First-principles data

diamond cubic Si (Fd-3m), Sb on Si's site next to interstitial Si, charge 0, spin 1/2, about Cs symmetry, nucleus: Si with 3 Si at 2.30 to 2.34 Å and 1 Sb at 2.45 Å, part of the defect, 2.45 Å from the atom with the most spin by DD-PBE0 on HSE06 geometries → net spin on the atom (in its Voronoi cell) 0.009 electrons